First-principles data

| Compound | Space group | System | Functional | Result |
|---|---|---|---|---|
| WPtCu | P4/nmm | (100) face, 4.1 Å film | BEEF-vdW | DOS within ~0.2 eV of EF 0.784 states/eV per atom |
| CaAg2S2 | P-3m1 | (11-20) surface, 6.2 Å film | DFT (PBEsol) | VBM depth below vacuum 4.7 eV |
| La₂MoO₆ | I4₁/acd | Mo-site Ge, 1 in 4 | MS-B86bl | cell spin magnetic moment 2 Bohr magnetons; maximum local spin moment 0.344 Bohr magnetons |
| fluorite-type AuIn₂ | - | In-site Hg, 1 in 16 | hybrid DFT (HSE06) | ΔE_sub 0.4 eV |